Computed values

GAM run on monoclinic Pt8Co7Fe (space group C2/m), Ni atom occupying a Pt lattice site (site 4 of 4), 1 in 24 finished: electronic DOS in a window of about ±0.4 eV centered on the Fermi energy = 1.060 states/eV per atom, DOS spin polarization near EF = -70.55 %, total spin magnetic moment of the cell = 61.8 μB, largest local magnetic moment (spin contribution) = 3.162 μB
r2SCAN run on Fe2Ni7 (space group P-62m), Co substituting for Fe, 1 in 6 finished: electronic DOS in a window of about ±0.4 eV centered on the Fermi energy = 0.873 states/eV per atom, DOS spin polarization near EF = -66.78 %, total spin magnetic moment of the cell = 29.91 μB, largest local magnetic moment (spin contribution) = 2.977 μB